## Σ5(210) rhodium grain boundary with sulfur occupying interstitial position 1
HSE06 (VASP, on a learned potential's structure, coarse mesh) results
mean segregation energy ΔE<sub>seg</sub> per point defect: -2.10 eV

## O adsorbed on monolayer Ru on Re(0001) after exposure to 1000 L of O<sub>2</sub> at 250 K
BEEF-vdW (VASP) results
differential O adsorption energy at the final coverage: -1.82 eV
average adsorption energy per O atom: -2.19 eV

## the insertion of BCl into H3C-GeH3
MP2 (PySCF) results
singlet–triplet gap of the inserting species: 217.95 kJ/mol

## antimony diffusion along the Si³⁺–O–Si⁴⁺ bridge (no. 6, bond angle 131°) in SiO<sub>2</sub>/Si(110) interface model A
HSE06 results
formation energy referenced to the atom in crystalline Si: 2.91 eV
ΔE of the hop: 0.400 eV
migration barrier E<sub>m</sub>: 0.61 eV

## CO leaving F2(H3SiO)Si-OCF
MP2 (PySCF) results
net energy change on reaction: -2.569 eV

## (21-30) ruthenium grain boundary containing an interstitial sulfur impurity in cavity 1
LDA (VASP, on a learned potential's structure, mesh ang: 32) results
mean segregation energy ΔE<sub>seg</sub> per point defect: -2.82 eV

## (10-11) GB in Ru interstitially doped with C at positions 2 and 3
LDA (VASP, on a learned potential's structure, mesh ang: 32) results
mean segregation energy ΔE<sub>seg</sub> per point defect: -0.47 eV
GB energy: -0.51 J/m²

## a Σ3 twist (110) grain boundary in Mo
r2SCAN (our DFT code, on a learned potential's structure, mesh ang: 45.5) results
GB energy: 0.7 J/m²